Computed values

With r²SCAN+rVV10 with HSE06 band edges, we obtain for Se_Bi in tetradymite-type Bi2Te2Se an ε(+/0) − Ev of 0.29 eV, an Ec − ε(+/0) of 0.42 eV, an ε(0/-) − Ev of 0.48 eV and an Ec − ε(0/-) of 0.22 eV. With DFT-r2SCAN, we obtain for a substitutionally disordered alloy of Mn0.75Fe0.25Si in P213 a ΔH_mix of 3.7 meV/atom, a ΔH_mix/[x(1 − x)] of 0.039 eV per shared site, a spin magnetisation per atom of 0.90 μ_B/atom, a D_calc of 5.97 g/cm^3 and an excess volume relative to Vegard's law of -0.2 %. With r²SCAN+rVV10, we obtain for the (100) surface of Ba5Hf4S13 in I4/mmm (ending in Ba5Hf4S13 over Ba5Hf4S13, from the bulk band edges) an electron affinity χ of 4.09 eV. With r²SCAN+rVV10 with HSE06 band edges, we obtain for N_Se in tetragonal AlMg2AgSe4 in I-42m (remark: further charges may be stable) an E_ZPL (electron capture, initial charge 0) of 2.17 eV, a reorganization energy for electron capture by the q = 0 defect of 0.31 eV, an average phonon energy for electron capture in charge state 0 of 44 meV, a lower bound on the Huang–Rhys factor S for electron capture in charge state 0 of 7.2, a classical ΔEb for nonradiative electron capture at charge 0 of 2.75 eV and a peak emission energy Eem for electron capture at charge 0 (if radiative) of 1.86 eV.